According to PBEsol, La₃O₆Sc in Amm2 has an E_form of -3.48 eV atom⁻¹.

According to LDA, Ti6Ni7Al16 in Fm-3m (remark: doubtful: it includes the strain energy of another functional's geometry) has an E_form of -0.59 eV atom⁻¹.